Crystal; Space group; Case; Theory; Remark; Result
K2MoO2S2; C2/c; -; r2SCAN and r2SCAN+rVV10; -; maximum polar LO phonon wavenumber 909 cm⁻¹
SrHCl; P4/nmm; at T = 300 K; r2SCAN; -; "50% quantile of the κL-weighted phonon frequency distribution 82 cm⁻¹; 90% quantile of the κL-weighted phonon frequency distribution 144 cm⁻¹"
SrGa4O7; C2/c; electrons as charge carriers; HSE06+SOC; -; "thermoelectric power at 600 K and a carrier density of 1e+18 cm⁻³ -457 uV/K; thermoelectric power at 600 K and a carrier density of 1e+19 cm⁻³ -263 uV/K; thermoelectric power at 600 K and a carrier density of 1e+20 cm⁻³ -99 uV/K"
MgBeS2; I-42d; electrons as charge carriers; r2SCAN+SOC; -; "max. power factor/τ (T = 300 K) 3.6 ×10¹⁰ W/(m K² s); max. power factor/τ (T = 600 K) 14 ×10¹⁰ W/(m K² s); max. power factor/τ (T = 900 K) 30 ×10¹⁰ W/(m K² s)"
Ca2AgScTe4; P2/m; electrons as charge carriers; HSE06+SOC; -; "thermoelectric power at 900 K and a carrier density of 1e+18 cm⁻³ -348 uV/K; thermoelectric power at 900 K and a carrier density of 1e+19 cm⁻³ -405 uV/K; thermoelectric power at 900 K and a carrier density of 1e+20 cm⁻³ -217 uV/K; thermoelectric power at 900 K and a carrier density of 1e+21 cm⁻³ -74 uV/K"
Ca3Ir4Ge4; I-43m; -; PBEsol+SOC; -; "resistivity temperature coefficient α at room temperature 0.35 % per K; specific electrical resistance at 77 K 35 μΩ·cm; resistivity of a 8 nm nanowire along the most favorable of the three axes at room temperature 240 μΩ·cm; current-weighted electron mean free path at room temperature 2.6 nm; Drude lifetime τD at room temperature 6.6 fs; electronic thermal conductivity from the Wiedemann–Franz law at room temperature 3.8 W/m·K"
AgPt2Se3; P-3m1; at 300 K; r2SCAN; -; "Λ_median of heat-carrying phonons 17 nm; v_median of heat-carrying phonons 1.5 km s⁻¹; median τph (heat carriers) 11 ps"
La(CN2)F; Cmcm; at T = 300 K; r2SCAN; -; "cubic anharmonic force as a percentage of the harmonic force at classical thermal displacements 16; four-phonon scattering as a percentage of all scattering of heat-carrying phonons 12; Wigner coherence term as a percentage of total κL 11"
ZrSn2; Fddd; Zr 3d5/2 core level; HSE06; -; Fermi-level-referenced binding energy (BE) 178.28 eV
C6H4Cu2N4S2; P21/c; -; r2SCAN and r2SCAN+rVV10; -; "ε∞ 4.11; lattice contribution to the permittivity ε_latt 0.60; refractive index n 2.03; birefringence δ 0.452; reflectance in the transparent region below the gap 0.115; electronic polarizability αe 27.9 Å³ per formula unit"
Cu2CdGeSe3S; Cm; -; r2SCAN+SOC; The undoped crystal's own electrons and holes change the coefficient by 10 μV/K or more up to 10¹⁹ per cm³ at 600 K and up to 10²⁰ at 900 K, and the second set's often at heavier doping and lower temperature too. Those values, of which some even have their sign reversed, hang on the gap, and on giving electrons and holes the same relaxation time. r2SCAN usually makes a gap too narrow. HSE06 gives these bands a gap of 0.97 eV; "Seebeck coefficient α (undoped, direction of maximum σ, T = 300 K) -330 uV/K; Seebeck coefficient α (undoped, direction of maximum σ, T = 600 K) -167 uV/K; Seebeck coefficient α (undoped, direction of maximum σ, T = 900 K) -117 uV/K; intrinsic S at room temperature along the principal axis with the second-largest σ -379 uV/K; intrinsic S at T = 600 K along the principal axis with the second-largest σ -169 uV/K; intrinsic S at T = 900 K along the principal axis with the second-largest σ -111 uV/K"
CuAsO2; C2; -; r2SCAN; -; "ε∞ 4.70; lattice contribution to the permittivity ε_latt 3.41; refractive index n 2.17; birefringence δ 0.201; reflectance in the transparent region below the gap 0.136; electronic polarizability αe 7.74 Å³ per formula unit"